When Al2Ga2SnO8 (#12) is calculated with DFT (PBEsol), the volume is 11.2 Å^3/atom.

We ran r2SCAN+rVV10 on Sn3SSe2Te3 (#156) and found that its volume is 28.8 Å^3/atom.

When HfCoNiSi3 (R3m) (+1% biaxial strain in the (0001) plane) is calculated with DFT (PBEsol), the volume is 14.5 Å^3/atom.

We ran DFT (r2SCAN) on SiCP2 (#10) and found that its volume is 13.8 Å^3/atom.